Computed values

TiSi2 (space group Fddd), free-standing 1.24 nm thick (111) film, with a the shortest axis and c the longest, 20 atomic layers, both faces Si-terminated and cut 0.28 Å above the next Si layer, with 4.4 O atoms/nm² adsorbed in an ordered layer on the top face, 300 K, current along [10-1] by DFT-r2SCAN (remark: not checked against measurements; partly reconstructed from the ideal cut; for the clean film: partly reconstructed from the ideal cut) -> ballistic conductance ratio G/G_clean (same crystallographic direction) 0.931